Formula  Theory  Remark  Result
a-Sn0.34Al0.32In0.2Ga0.14O1.67  r2SCAN+rVV10  a learned potential made the glass; this method failed its lab check; its conductivities tend to be low  Allen-Feldman thermal conductivity at 100 K 0.420 W/m·K; Allen-Feldman thermal conductivity at 150 K 0.581 W/m·K; Allen-Feldman thermal conductivity at 200 K 0.698 W/m·K; Allen-Feldman thermal conductivity at 250 K 0.783 W/m·K; Allen-Feldman thermal conductivity at 400 K 0.920 W/m·K; Allen-Feldman thermal conductivity at 500 K 0.963 W/m·K
a-In0.17As0.35Se0.48  r2SCAN+rVV10  a learned potential made the glass; this method failed its lab check; its conductivities tend to be low  Allen-Feldman thermal conductivity at 600 K 0.170 W/m·K
amorphous Sn77Zn23 oxide  r2SCAN+rVV10  a learned potential made the glass; this method failed its lab check; its conductivities tend to be low  Allen-Feldman thermal conductivity at 600 K 0.925 W/m·K
a-B-H-N (30 at.% H and 21 at.% N, balance B, mass density 2.651 g cm⁻³)  r2SCAN+rVV10  a learned potential made the glass; the glass is under strong stress; this method failed its lab check; its conductivities tend to be low  Allen-Feldman thermal conductivity at 100 K 0.470 W/m·K; Allen-Feldman thermal conductivity at 150 K 0.858 W/m·K; Allen-Feldman thermal conductivity at 200 K 1.22 W/m·K; Allen-Feldman thermal conductivity at 250 K 1.53 W/m·K; Allen-Feldman thermal conductivity at 400 K 2.16 W/m·K; Allen-Feldman thermal conductivity at 500 K 2.40 W/m·K
amorphous C64Si19B17 at 2.982 g/cm³  r2SCAN+rVV10  a learned potential made the glass; this method failed its lab check; its conductivities tend to be low  Allen-Feldman thermal conductivity at 100 K 0.466 W/m·K; Allen-Feldman thermal conductivity at 150 K 0.802 W/m·K; Allen-Feldman thermal conductivity at 200 K 1.09 W/m·K; Allen-Feldman thermal conductivity at 250 K 1.31 W/m·K; Allen-Feldman thermal conductivity at 400 K 1.73 W/m·K; Allen-Feldman thermal conductivity at 500 K 1.87 W/m·K
a-Ge0.1Sb0.55Te0.26Se0.09  r2SCAN+rVV10  a learned potential made the glass; this method failed its lab check; its conductivities tend to be low  Allen-Feldman thermal conductivity at 600 K 0.156 W/m·K
a-Hf0.49Al0.4Zn0.11O1.69  r2SCAN+rVV10  a learned potential made the glass; this method failed its lab check; its conductivities tend to be low  Allen-Feldman thermal conductivity at 600 K 1.04 W/m·K
a-Ge–Se (40 at.% Ge and 60 at.% Se)  r2SCAN+rVV10  a learned potential made the glass; this method failed its lab check; its conductivities tend to be low  Allen-Feldman thermal conductivity at 600 K 0.181 W/m·K
a-Si0.52Mg0.37Al0.11O1.575  r2SCAN+rVV10  a learned potential made the glass; this method failed its lab check; its conductivities tend to be low  Allen-Feldman thermal conductivity at 100 K 0.492 W/m·K; Allen-Feldman thermal conductivity at 150 K 0.714 W/m·K; Allen-Feldman thermal conductivity at 200 K 0.869 W/m·K; Allen-Feldman thermal conductivity at 250 K 0.977 W/m·K; Allen-Feldman thermal conductivity at 400 K 1.16 W/m·K; Allen-Feldman thermal conductivity at 500 K 1.22 W/m·K
a-Ge0.14Te0.36Se0.5  r2SCAN+rVV10  a learned potential made the glass; this method failed its lab check; its conductivities tend to be low  Allen-Feldman thermal conductivity at 100 K 0.118 W/m·K; Allen-Feldman thermal conductivity at 150 K 0.123 W/m·K; Allen-Feldman thermal conductivity at 200 K 0.125 W/m·K; Allen-Feldman thermal conductivity at 250 K 0.126 W/m·K; Allen-Feldman thermal conductivity at 400 K 0.127 W/m·K; Allen-Feldman thermal conductivity at 500 K 0.127 W/m·K
amorphous C78H16Si6 at 2.163 g/cm³  r2SCAN+rVV10  a learned potential made the glass; this method failed its lab check; its conductivities tend to be low  Allen-Feldman thermal conductivity at 100 K 0.399 W/m·K; Allen-Feldman thermal conductivity at 150 K 0.675 W/m·K; Allen-Feldman thermal conductivity at 200 K 0.924 W/m·K; Allen-Feldman thermal conductivity at 250 K 1.14 W/m·K; Allen-Feldman thermal conductivity at 400 K 1.57 W/m·K; Allen-Feldman thermal conductivity at 500 K 1.74 W/m·K
a-Si–N (82 at.% Si and 18 at.% N, mass density 2.577 g cm⁻³)  r2SCAN+rVV10  a learned potential made the glass; this method failed its lab check; its conductivities tend to be low  Allen-Feldman thermal conductivity at 100 K 0.447 W/m·K; Allen-Feldman thermal conductivity at 150 K 0.611 W/m·K; Allen-Feldman thermal conductivity at 200 K 0.709 W/m·K; Allen-Feldman thermal conductivity at 250 K 0.769 W/m·K; Allen-Feldman thermal conductivity at 400 K 0.850 W/m·K; Allen-Feldman thermal conductivity at 500 K 0.872 W/m·K
a-Al0.62Ti0.38O1.69  r2SCAN+rVV10  a learned potential made the glass; this method failed its lab check; its conductivities tend to be low  Allen-Feldman thermal conductivity at 100 K 0.549 W/m·K; Allen-Feldman thermal conductivity at 150 K 0.865 W/m·K; Allen-Feldman thermal conductivity at 200 K 1.11 W/m·K; Allen-Feldman thermal conductivity at 250 K 1.29 W/m·K; Allen-Feldman thermal conductivity at 400 K 1.58 W/m·K; Allen-Feldman thermal conductivity at 500 K 1.68 W/m·K
a-Hf0.37La0.31Al0.25Ta0.07O1.755  r2SCAN+rVV10  a learned potential made the glass; this method failed its lab check; its conductivities tend to be low  Allen-Feldman thermal conductivity at 600 K 0.873 W/m·K
a-Al0.4Sn0.3In0.2Ga0.1O1.65  r2SCAN+rVV10  a learned potential made the glass; this method failed its lab check; its conductivities tend to be low  Allen-Feldman thermal conductivity at 600 K 1.04 W/m·K
a-Ge0.17Sb0.33S0.5  r2SCAN+rVV10  a learned potential made the glass; this method failed its lab check; its conductivities tend to be low  Allen-Feldman thermal conductivity at 600 K 0.168 W/m·K